Calculated properties

* a Σ9(221) grain boundary in Cu with O in hole 1: PET-MAD (a learned potential) segregation energy normalized by the number of defects -0.845 eV, excess volume per unit grain boundary area 0.431 Å
* (10-15) grain boundary in Ru with C in hole 1 and O in hole 3 and C for its tight atom: PET-MAD (a learned potential) segregation energy normalized by the number of defects -1.26 eV, grain boundary formation energy -0.14 J m-2, excess volume per unit grain boundary area 0.696 Å
* Cu Σ3(110) twist GB with substitutional S at the open site: r2SCAN (on a learned potential's structure, mesh ang: 32) segregation energy normalized by the number of defects -0.584 eV
* Σ5(310) grain boundary in Mo with O at interstitial site 1, C at interstitial site 2 and S substituted at the tight site: DFT-r2SCAN segregation energy normalized by the number of defects -1.43 eV, excess volume per unit grain boundary area 1.56 Å, RA 1.569 fΩ m²
* Ru (10-13) GB with V_Ru (loose site): PET-MAD (a learned potential) segregation energy normalized by the number of defects 0.342 eV, excess volume per unit grain boundary area 0.670 Å
* a (31-40) grain boundary in Ru with S in hole 1 and S for its tight atom: PET-MAD (a learned potential) segregation energy normalized by the number of defects -1.03 eV, grain boundary formation energy 0.76 J m-2, excess volume per unit grain boundary area 0.745 Å
* a Σ5(310) grain boundary in W with B in hole 1: r2SCAN (on a learned potential's structure, coarse mesh) segregation energy normalized by the number of defects -4.54 eV, grain boundary formation energy -2.15 J m-2
* a Σ11(113) grain boundary in Cu with C in hole 2: PET-MAD (a learned potential) segregation energy normalized by the number of defects 0.343 eV, grain boundary formation energy 0.862 J m-2, excess volume per unit grain boundary area 0.693 Å